Computed values

According to r²SCAN+rVV10, an isolated Co adatom on Mo(211) (remark: functionals disagree on its spin; the slab's magnetism may be an artefact) has a ΔE for adatom–surface atom exchange of 0.592 eV.
According to r²SCAN+rVV10, a single Ru adatom on Cu(100) with Sn in a quarter of its top layer (remark: a lower site may have been missed; the adatom is metastable, as it's lower once it enters or rearranges the surface; the adatom is partly embedded, or the surface buckles under it; the added element's arrangement is assumed) has a ΔE for adatom–surface atom exchange of -0.879 eV.
At the RPBE level, a single Al adatom on Fe(100) shows a ΔE for adatom–surface atom exchange of -0.269 eV.
According to r²SCAN+rVV10, a single Ir adatom on a pseudomorphic Cu monolayer on Ir(111) (remark: it's partly embedded in the top layer; the added element's arrangement is assumed) has a ΔE for adatom–surface atom exchange of -1.199 eV.
At the PBEsol level, an isolated Zr adatom on Rh(110) (remark: the adatom is metastable, as it's lower once it enters or rearranges the surface) shows a ΔE for adatom–surface atom exchange of -0.320 eV.